{"formula": "CaMgHf2N4", "sg": "P2/c, no. 13", "xc": "r2SCAN", "binding energy of a hydrogen-like donor [meV]": 0.6, "orbital radius of a hydrogen-like donor [Å]": 129.7, "static permittivity that screens a point charge": 99.3}